Calculated properties

formula; symmetry; system; theory; remark; result
Ru(0001), with a full layer of H in fcc hollows; -; "N atom (in C8H25N4Ti, which has no bond to the surface; bonded to 2 C and Ti; one of 3 alike) of reacted Ti(NMe2)4 (turned into C8H25N4Ti (with H from the slab, with no bond to the surface)), coverage 0.99 per nm²"; PBEsol ΔSCF on r2SCAN+rVV10 geometries; "not checked against measurements; other products may be lower; the hole is probably overscreened in this small cell; a charge-transfer final state, so the main line may lie higher"; N 1s core-electron binding energy shift (ΔCEBE) referenced to N attached to 2 C and one Ti in gaseous Ti(N(CH3)2)4 after addition of the work function of the surface without adsorbates 1.18 eV
amorphous SiO₂ surface at a coverage of 4.1 OH per nm²; -; "N atom (in a molecule with no bond to the surface; bonded to H, C and N; donating an H bond to O) of intact adsorbed 1,2,4-triazole, 0.69 nm⁻² coverage"; PBEsol ΔSCF on r2SCAN+rVV10 geometries; "not checked against measurements; one small patch, and a learned potential made the glass; the surface is metastable, as it has a lower form"; core-level N 1s binding-energy shift (relative to N bonded to H, C and N in gaseous triazole) -0.32 eV
beta-Si₃N₄; P6₃/m; P-vacancy pair (P_Si–V_Si), charge -3, atom: N with 1 P at 1.50 Å and 1 Si at 1.64 Å, 1.5 Å from the defect; HSE06 ΔSCF on r2SCAN geometries; such values missed their lab check; "N 1s core-level shift relative to the same site in the perfect crystal -2.68 eV; N 1s core-level shift with respect to the site-averaged pristine bulk value -2.99 eV"
bare Mo(110); -; "N atom (in C8H24N4Ta; bonded to 2 C and Ta, and to Mo of the surface; N-C 1.46 to 1.47 Å, N-Ta 2.15 Å, N-surface Mo 2.27 Å) of reacted Ta(NMe2)5 (split into C8H24N4Ta (on Mo) and C2H6N (on Mo)), coverage 0.89 per nm²"; r2SCAN ΔSCF on r2SCAN+rVV10 geometries; "not checked against measurements; other products may be lower"; "N 1s binding energy plus the adsorbate-free surface's work function, minus the mean 1s binding energy of the inequivalent N atoms bonded to 2 C and Ta in gas-phase Ta(NMe2)5 0.73 eV; initial-state part of the N 1s shift (relative to N bonded to 2 C and Ta in gaseous Ta(NMe2)5, the mean over its unlike such atoms, after adding the adsorbate-free surface's work function) 2.82 eV; final-state (screening) part of the N 1s shift (relative to N bonded to 2 C and Ta in gaseous Ta(NMe2)5, the mean over its unlike such atoms, after adding the adsorbate-free surface's work function) -2.09 eV"
GaN (gallium nitride); -; Si-H pair (Si_Ga–Hᵢ), charge 0, atom: N with 1 Si at 1.82 Å and 3 Ga at 1.95 to 2.02 Å, 1.8 Å from the defect; HSE06 ΔSCF on r2SCAN geometries; such values missed their lab check; N 1s BE shift vs. pristine crystal 0.07 eV
bare CoSi2(111), ending in a Si-Co-Si trilayer; -; "N atom (in N2; bonded to N) of reacted N2O (split into N2 (on Co) and O (on Si)), coverage 0.91 per nm²"; PBEsol ΔSCF on r2SCAN+rVV10 geometries; "not checked against measurements; other products may be lower"; N 1s binding energy plus the adsorbate-free surface's work function, minus the same level's binding energy for N bonded to N in gas-phase N₂O -4.68 eV
Ir(111), with a quarter layer of O in fcc hollows (2×2); -; N atom (bonded to N, and to Ir of the surface) of intact adsorbed N2O, coverage 0.98 per nm²; r2SCAN ΔSCF on r2SCAN+rVV10 geometries; "not checked against measurements; at best metastable, as a reacted form is lower"; "N 1s binding energy plus the adsorbate-free surface's work function, minus the same level's binding energy for N bonded to N in gas-phase N₂O -2.11 eV; initial-state term of ΔEB(N 1s) relative to N bonded to N in gaseous N₂O (adsorbate-free work function φ added to the surface EB) 1.93 eV; N 1s final-state shift with respect to N bound to N in gas-phase N₂O after addition of the adsorbate-free substrate's work function -4.04 eV"
bare Rh(111); -; "N atom (in C2H6N; bonded to 2 C, and to 2 Rh of the surface) of the adsorbed product of the step Hf(NMe2)4 → Hf(NMe2)3* + NMe2*, coverage 1.01 per nm²"; PBEsol ΔSCF on r2SCAN+rVV10 geometries; "not checked against measurements; the product may have lower forms"; binding-energy shift ΔEB of the N 1s level from that of N bound to 2 C and Hf in gaseous Hf[N(CH3)2]4 after addition of the adsorbate-free surface's work function φ 0.83 eV
HfZrO4; Pc; interstitial N, polar orthorhombic phase, Hf and Zr in alternate (001) planes, charge +3, atom: N with 3 O at 1.43 Å, 2 Hf at 2.26 to 2.38 Å and 1 Zr at 2.93 Å, part of the defect; HSE06 ΔSCF on r2SCAN geometries; such values missed their lab check; N 1s core-level binding energy shift relative to substitutional N on the O site in charge state -1 9.77 eV
amorphous InGaZnO₄ surface at a coverage of 6.9 OH per nm²; -; "N atom (in C10H31N5Ta; bonded to 2 C and Ta; one of 3 alike) of reacted Ta(NMe2)5 (turned into C10H31N5Ta (with H from the slab, on Ga and O)), 0.86 nm⁻² coverage"; PBEsol ΔSCF on r2SCAN+rVV10 geometries; "not checked against measurements; one small patch, and a learned potential made the glass; the surface is metastable, as it has a lower form; other products may be lower"; core-level N 1s binding-energy shift (relative to N bonded to 2 C and Ta in gaseous Ta(NMe2)5, the mean over its unlike such atoms) 0.04 eV
bare RuAl(110); -; "N atom (bonded to 2 C and Ti; N-C 1.45 Å, N-Ti 1.99 Å) of intact adsorbed Ti(NMe2)4, coverage 1.00 per nm²"; RPBE ΔSCF on r2SCAN+rVV10 geometries; "not checked against measurements; the hole is probably overscreened in this small cell; a charge-transfer final state, so the main line may lie higher"; N 1s core-electron binding energy shift (ΔCEBE) referenced to N attached to 2 C and one Ti in gaseous Ti(N(CH3)2)4 after addition of the work function of the surface without adsorbates -0.51 eV
Al₀.₂₅Ga₀.₇₅N(0001) with an overlayer of Al₂O₃; -; "N atom (bonded to 3 Al at 1.77 to 1.82 Å; 0.2 Å from the defect's centre; 1.0 Å into the amorphous Al2O3 from the interface at the N face (000-1) of Al0.25Ga0.75N) at an O vacancy (charge 0; 1.1 Å into the amorphous Al2O3 from the interface at the N face (000-1) of Al0.25Ga0.75N) in a stack"; r2SCAN ΔSCF on HSE06 geometries; "atoms' shifts narrowly missed their lab check; one small model of the interface; the glass has partly ordered; atoms move off their sites; includes this model's interface dipole"; EB(N 1s) − ⟨EB⟩(N 1s inside defect-free Al₀.₂₅Ga₀.₇₅N) -1.58 eV
fully strained Al₀.₂₅Ga₀.₇₅N epilayer on GaN(0001); -; "N atom (bonded to 1 Al at 1.90 Å and 3 Ga at 1.96 Å; 6.1 Å into the Al0.25Ga0.75N from the interface at the Ga face (0001) of GaN) in a stack"; r2SCAN ΔSCF on HSE06 geometries; "atoms' shifts narrowly missed their lab check; one small model of the interface; the alloy is an ordered stand-in; includes this model's interface dipole"; N 1s binding energy shift relative to the average inside the GaN layer -0.03 eV
clean NiAl(110); -; "N atom (bonded to 2 C and Hf; one of 2 alike) of intact adsorbed HfCp(NMe2)3, 1.08 nm⁻² coverage"; r2SCAN ΔSCF on r2SCAN+rVV10 geometries; "not checked against measurements; the hole is probably overscreened in this small cell; a charge-transfer final state, so the main line may lie higher"; "chemical shift ΔEb of the N 1s core level, vacuum-referenced by adding the adsorbate-free surface's work function, relative to N bound to 2 C and Hf in an isolated HfCp(NMe2)3 molecule 1.23 eV; final-state (screening) part of the N 1s shift (relative to N bonded to 2 C and Hf in gaseous HfCp(NMe2)3, after adding the adsorbate-free surface's work function) -0.89 eV"
Si; -; N-Te pair (N_Si–Te_Si), charge +1, atom: N with 3 Si at 1.83 to 1.84 Å, part of the defect; r2SCAN ΔSCF; "such values missed their lab check; one k-point can split like atoms by about 0.3 eV"; "N 1s core-level binding energy shift relative to substitutional N on the Si site in charge state -1 0.73 eV; initial-state term of ΔEB(N 1s) (reference: N on the Si site, defect charge -1) 0.63 eV; core-hole screening contribution to the N 1s binding-energy shift with respect to substitutional N_Si with charge -1 0.10 eV"
amorphous Al2O3 with 7.2 OH per nm²; -; N atom (bonded to 2 H and C, and to Al of the surface) of intact adsorbed aniline, coverage 0.90 per nm²; r2SCAN ΔSCF on r2SCAN+rVV10 geometries; "not checked against measurements; one small patch, and a learned potential made the glass; the surface is metastable, as it has a lower form"; "N 1s core-level shift with respect to N bound to 2 H and C in gaseous aniline 0.88 eV; initial-state part of the N 1s shift (relative to N bonded to 2 H and C in gaseous aniline) 1.77 eV; final-state (screening) part of the N 1s shift (relative to N bonded to 2 H and C in gaseous aniline) -0.89 eV"
Al₀.₂₅Ga₀.₇₅N/Si₃N₄ heterostructure formed on the polar surfaces of Al₀.₂₅Ga₀.₇₅N; -; "N atom (bonded to 3 Si at 1.73 to 1.86 Å; 3.0 Å from the defect's centre; 3.9 Å into the amorphous Si3N4 from the interface at the N face (000-1) of Al0.25Ga0.75N) at an N vacancy (charge +2; spin moment 1 μB; 1.8 Å into the amorphous Si3N4 from the interface at the N face (000-1) of Al0.25Ga0.75N) in a stack"; r2SCAN ΔSCF on HSE06 geometries; "atoms' shifts narrowly missed their lab check; one small model of the interface; the mean of any spin-split line"; change in the same atom's N 1s binding energy on introducing the defect 1.05 eV
clean MgO(100); -; "N atom (bonded to 2 C and Ti, and to Mg of the surface; N-C 1.46 Å, N-Ti 2.05 Å, N-surface Mg 2.32 Å; one of 2 alike) of intact adsorbed Ti(NMe2)4, 0.71 nm⁻² coverage"; r2SCAN ΔSCF on r2SCAN+rVV10 geometries; not checked against measurements; "N 1s core-level shift (CLS) referenced to N bonded to 2 C and Ti in a free Ti(NMe2)4 molecule -0.47 eV; initial-state part of the N 1s shift (relative to N bonded to 2 C and Ti in gaseous Ti(NMe2)4) 0.31 eV; final-state (screening) part of the N 1s shift (relative to N bonded to 2 C and Ti in gaseous Ti(NMe2)4) -0.78 eV"
GaN/Si₃N₄ heterostructure formed on the polar surfaces of GaN; -; "N atom (bonded to 1 H at 1.04 Å, 2 Si at 1.78 to 1.89 Å and 1 Ga at 2.20 Å; 1.5 Å into the amorphous Si3N4 from the interface at the Ga face (0001) of GaN) in a stack"; HSE06 ΔSCF; "atoms' shifts narrowly missed their lab check; one small model of the interface; includes this model's interface dipole"; N 1s binding energy shift relative to the average inside the GaN layer 1.38 eV
GaN(1-100) with an overlayer of SiO₂; -; "N atom (bonded to 1 H at 1.02 Å and 3 Ga at 1.95 to 1.96 Å; 0.7 Å into the GaN from the interface) in a stack"; HSE06 ΔSCF; "atoms' shifts narrowly missed their lab check; one small model of the interface"; N 1s binding energy shift relative to the average inside the GaN layer 1.04 eV
wurtzite AlN; P63mc; B on Al's site next to a vacancy of N, charge +1, atom: N with 1 B at 1.53 Å and 3 Al at 1.96 to 1.98 Å, 1.5 Å from the defect; PBEsol ΔSCF on r2SCAN geometries; such values missed their lab check; N 1s BE shift vs. pristine crystal 1.22 eV
clean TiN(100); -; N atom (bonded to 2 C and Si) of intact adsorbed SiH(NMe2)3, 0.86 nm⁻² coverage; r2SCAN ΔSCF on r2SCAN+rVV10 geometries; "not checked against measurements; the hole is probably overscreened in this small cell"; "N 1s XPS chemical shift vs. gas-phase SiH[N(CH3)2]3 (N bonded to 2 C and Si) after adding the surface's pre-adsorption work function -1.58 eV; final-state (screening) part of the N 1s shift (relative to N bonded to 2 C and Si in gaseous SiH(NMe2)3, after adding the adsorbate-free surface's work function) -1.72 eV"
clean Co(0001); -; "N atom (in C6H15NSi; bonded to 2 C and Si) of reacted SiH3(NiPr2) (split into C6H15NSi (on Co) and 2 × H (on Co)), 1.19 nm⁻² coverage"; PBEsol ΔSCF on r2SCAN+rVV10 geometries; "not checked against measurements; other products may be lower; the hole is probably overscreened in this small cell"; ΔEB(N 1s) relative to N bound to 2 C and Si in gaseous SiH₃(NiPr₂), after adding the work function Φ of the adsorbate-free surface -0.31 eV
SiO2 on Si3N4; -; "N atom (bonded to 2 Si at 1.62 Å with an angle of 128°; 3.5 Å from the defect's centre; 3.7 Å into the amorphous Si3N4 from the interface) at an N vacancy (charge -1; 5.8 Å into the amorphous Si3N4 from the interface) in a stack"; r2SCAN ΔSCF on HSE06 geometries; "atoms' shifts narrowly missed their lab check; one small model of the interface"; change in the same atom's N 1s binding energy on introducing the defect -2.71 eV